First-principles data

formula, case, theory, remark, minimum Mo(molecule)–H(inhibitor) distance [Å], height of the precursor's Mo relative to the undisturbed layer's topmost non-H atom [Å], net charge of the adsorbed molecule by Bader charge analysis [e]
"rutile SnO2(110), hydroxylated (terminal OH: 4.7 nm⁻², bridging OH: 4.7 nm⁻²)", "MoO2Cl2 adsorbed on a full inhibitor layer of (dimethylamino)trimethylsilane (bound by SiMe3(NMe2) + H* → SiC3H9* + C2H7N; 2.3 per nm²), surface cell area 1.29 nm²", r²SCAN+rVV10, sensitive to the slab's thickness, 2.99, 1.6, -0.02
a-Si3N4 with an areal density of 4.3 per nm² for NH2 and 4.3 per nm² for NH, "MoO2Cl2 adsorbed on a full inhibitor layer of octylphosphonic acid (bound by OctPO3H2 + NH2* → PC8H18O3* + NH3; 4.3 per nm²), surface cell area 1.16 nm²", r²SCAN+rVV10, one patch of a glass that a learned potential made; the slab has a lower form, 3.02, 0.4, -0.01
hydroxylated wz-ZnO(0001) slab with a bridging OH surface density of 5.6 nm⁻², "MoO2Cl2 adsorbed on a full inhibitor layer of butanethiol (bound by BuSH + OH* → C4H9S* + H2O; 5.5 per nm²), surface cell area 1.44 nm²", r²SCAN+rVV10, the polar slab has an unscreened field, 3.01, 2.2, -0.01
"wz-CoO(0001) with 5.7 bridging OH nm⁻², as a model of the native oxide on cobalt", "MoO2Cl2 adsorbed on a full inhibitor layer of butanethiol (bound by BuSH + OH* → C4H9S* + H2O; 5.7 per nm²), less one molecule per cell,, surface cell area 1.40 nm²", r²SCAN+rVV10, it binds more strongly between the inhibitors, 3.08, 1.1, -0.18
bare W(110), "MoO2Br2 adsorbed on a full inhibitor layer of butanethiol (bound by BuSH → C4H9S* + ½ H2; 6.1 per nm²), 1.48 nm² cell", r²SCAN+rVV10, "the adsorbed precursor is ionized, so this holds only at about one per cell", 3.16, 3.1, -0.44